{"compound": "Rb2GeS3", "space_group": "C2/m", "system": "+4.5% (001) biaxial strain, out-of-plane dimension fixed", "method": "PET-OMat-S (machine-learned potential)", "energy difference ΔE with respect to the unstrained lattice [meV atom⁻¹]": 11.44, "mean in-plane stress σ∥ (positive = tensile) [GPa]": 1.077}
{"compound": "ordered Ge0.75Si0.25", "space_group": "Cm", "system": "-3% (001) biaxial strain", "method": "GFN1-xTB (tight binding)", "energy difference ΔE with respect to the unstrained lattice [meV atom⁻¹]": 17.31, "mean in-plane stress σ∥ (positive = tensile) [GPa]": -3.902}
{"compound": "TiAl3O6", "space_group": "R3", "system": "+1.5% (0001) biaxial strain", "method": "MACE-MPA-0 (machine-learned potential)", "energy difference ΔE with respect to the unstrained lattice [meV atom⁻¹]": 6.104, "mean in-plane stress σ∥ (positive = tensile) [GPa]": 6.975}
{"compound": "Mn3Al", "space_group": "I4/mmm", "system": "+2% (001) biaxial strain, out-of-plane dimension fixed", "method": "r2SCAN meta-GGA", "remark": "doubtful", "energy difference ΔE with respect to the unstrained lattice [meV atom⁻¹]": 6.982, "mean in-plane stress σ∥ (positive = tensile) [GPa]": 4.093}
{"compound": "Fe9CoPd2", "space_group": "P4/mmm", "system": "+1.5% (001) biaxial strain", "method": "PET-OMat-S (machine-learned potential)", "energy difference ΔE with respect to the unstrained lattice [meV atom⁻¹]": 1.552, "mean in-plane stress σ∥ (positive = tensile) [GPa]": 1.339}
{"compound": "ordered ScTa0.5Nb0.5O4", "space_group": "P2", "system": "uniaxial [100] strain of +2.4%", "method": "DFT-LDA", "energy difference ΔE with respect to the unstrained lattice [meV atom⁻¹]": 3.056, "uniaxial normal stress (compression negative) [GPa]": 3.794}
{"compound": "HfSSe", "space_group": "P3m1", "system": "-4.5% uniaxial strain along [0001]", "method": "rev-vdW-DF2", "energy difference ΔE with respect to the unstrained lattice [meV atom⁻¹]": 7.936, "uniaxial normal stress (compression negative) [GPa]": -2.679}
{"compound": "SnGe9Si2", "space_group": "P3m1", "system": "+2.4% (0001) biaxial strain", "method": "GFN1-xTB (tight binding)", "energy difference ΔE with respect to the unstrained lattice [meV atom⁻¹]": 11.36, "mean in-plane stress σ∥ (positive = tensile) [GPa]": 2.978}
{"compound": "Ga5P3As2", "space_group": "R3m", "system": "+2.4% biaxial strain in the (0001) plane", "method": "DFT (PBE)", "energy difference ΔE with respect to the unstrained lattice [meV atom⁻¹]": 12.34, "mean in-plane stress σ∥ (positive = tensile) [GPa]": 3.583}
{"compound": "AlB3Sb4", "space_group": "P-43m", "system": "+4.5% shear deformation between [001] and [110]", "method": "RPBE+D3(BJ)", "remark": "doubtful: it includes the strain energy of another functional's geometry", "energy difference ΔE with respect to the unstrained lattice [meV atom⁻¹]": 7.175}
{"compound": "VWSi4", "space_group": "C2/m", "system": "+3% (001) biaxial strain, out-of-plane dimension fixed", "method": "MACE-MPA-0 (machine-learned potential)", "energy difference ΔE with respect to the unstrained lattice [meV atom⁻¹]": 41.29, "mean in-plane stress σ∥ (positive = tensile) [GPa]": 15.49}
{"compound": "MoSeTe", "system": "nanosheet, uniaxial ΔL/L0 = -1.2% along the in-plane direction orthogonal to a shortest lattice vector", "method": "PET-OMAD-S (machine-learned potential)", "energy difference ΔE with respect to the unstrained lattice [meV atom⁻¹]": 1.361, "σ2D (uniaxial, tensile positive) [N/m]": -1.110}
{"compound": "Si2GeO6", "space_group": "C222", "system": "+0.8% uniaxial strain along [100]", "method": "rigid-ion Morse (force field)", "energy difference ΔE with respect to the unstrained lattice [meV atom⁻¹]": 0.352, "uniaxial normal stress (compression negative) [GPa]": 0.952}
{"compound": "Y2Se2HI", "space_group": "Pmm2", "system": "+1.5% (010) biaxial strain", "method": "PET-MAD-S 1.6 (machine-learned potential)", "energy difference ΔE with respect to the unstrained lattice [meV atom⁻¹]": 2.946, "mean in-plane stress σ∥ (positive = tensile) [GPa]": 1.219}
{"compound": "Rb2AgCrF6", "space_group": "Fm-3m", "system": "-1% uniaxial strain along [110]", "method": "SevenNet-0 (machine-learned potential)", "energy difference ΔE with respect to the unstrained lattice [meV atom⁻¹]": 0.181, "uniaxial normal stress (compression negative) [GPa]": -0.342}
{"compound": "Rb2ScAgBr6", "space_group": "Fm-3m", "system": "+4.5% biaxial strain in the (111) plane, other dimensions held", "method": "DFT (PBE)", "energy difference ΔE with respect to the unstrained lattice [meV atom⁻¹]": 18.43, "mean in-plane stress σ∥ (positive = tensile) [GPa]": 1.680}
{"compound": "ordered Si0.5Ge0.25Sn0.25", "space_group": "P3m1", "system": "uniaxial [11-20] strain of +3%", "method": "PET-OMat-S (machine-learned potential)", "energy difference ΔE with respect to the unstrained lattice [meV atom⁻¹]": 6.006, "uniaxial normal stress (compression negative) [GPa]": 2.614}
{"compound": "Mg10GeBi", "space_group": "C2", "system": "+1.6% (001) biaxial strain", "method": "DFT-LDA", "remark": "doubtful", "energy difference ΔE with respect to the unstrained lattice [meV atom⁻¹]": 2.595}
{"compound": "ReWS2Se2", "space_group": "P-6m2", "system": "+2% uniaxial strain along [1-100], other dimensions held", "method": "DFT-LDA", "remark": "doubtful: it includes the strain energy of another functional's geometry", "energy difference ΔE with respect to the unstrained lattice [meV atom⁻¹]": 19.93}
{"compound": "ordered Mg0.75Zn0.25O", "space_group": "R-3m", "system": "uniaxial [0001] strain of +1%", "method": "SevenNet-0 (machine-learned potential)", "energy difference ΔE with respect to the unstrained lattice [meV atom⁻¹]": 0.747, "uniaxial normal stress (compression negative) [GPa]": 2.439}
{"compound": "GaAl2P2As", "space_group": "Cm", "system": "+3% (001) biaxial strain, out-of-plane dimension fixed", "method": "GFN1-xTB (tight binding)", "energy difference ΔE with respect to the unstrained lattice [meV atom⁻¹]": 18.63, "mean in-plane stress σ∥ (positive = tensile) [GPa]": 4.223}
{"compound": "ScInGa2O6", "space_group": "R3", "system": "-0.75% (0001) biaxial strain", "method": "MACE-MPA-0 (machine-learned potential)", "energy difference ΔE with respect to the unstrained lattice [meV atom⁻¹]": 1.409, "mean in-plane stress σ∥ (positive = tensile) [GPa]": -2.695}
{"compound": "InOF", "space_group": "Fddd", "system": "+6.75% shear deformation between [100] and [010]", "method": "PET-OMat-S (machine-learned potential)", "energy difference ΔE with respect to the unstrained lattice [meV atom⁻¹]": 13.07, "shearing stress [GPa]": 4.701}
{"compound": "Nb8Al2C3N3", "space_group": "P-3m1", "system": "+0.75% uniaxial strain along [0001]", "method": "MACE-MPA-0 (machine-learned potential)", "energy difference ΔE with respect to the unstrained lattice [meV atom⁻¹]": 0.472, "uniaxial normal stress (compression negative) [GPa]": 1.533}